Calculated properties

InKSe (Cmcm, no. 63) by r2SCAN+rVV10 => electron density-of-states effective mass 0.40 m₀, effective conduction band density of states (300 K) 6.4e+18 per cm³, ΔE to next CB 0.21 eV, mh* 0.11 m₀, hole density-of-states effective mass 0.46 m₀, effective density of states for holes at T = 300 K 7.8e+18 per cm³
BiHfMg2O6 (R3, no. 146) by DFT-r2SCAN => electron density-of-states effective mass 0.43 m₀, effective conduction band density of states (300 K) 7.1e+18 per cm³, energy distance to the next-lowest conduction band with the same spin orientation 4.32 eV, energy separation to the opposite-spin conduction band minimum 4.02 eV, mh* 4.9 m₀, hole density-of-states effective mass 10 m₀
CrF5MgS (P1, no. 1) by r2SCAN+U => electron density-of-states effective mass 25 m₀, effective conduction band density of states (300 K) 3.1e+21 per cm³, energy distance to the next-lowest conduction band with the same spin orientation 0.28 eV, hole density-of-states effective mass 25 m₀, effective density of states for holes at T = 300 K 3.1e+21 per cm³, ΔE to next VB (same spin) 0.08 eV
Cd2H8K3Rb (P-3m1, no. 164) by DFT-r2SCAN => electron density-of-states effective mass 1.1 m₀, effective conduction band density of states (300 K) 2.9e+19 per cm³, ΔE to next CB 1.20 eV, mh* 3.6 m₀, hole density-of-states effective mass 7.6 m₀, effective density of states for holes at T = 300 K 5.2e+20 per cm³